DFT-PBEsol run on Hf2Fe3Sn(10-10) (P63/mmc, No. 194), 4.4 Å slab finished: ⟨d_NN⟩ = 2.409 Å, height difference between the highest and lowest nuclei in the film = 3.248 Å, minimum interatomic distance = 2.145 Å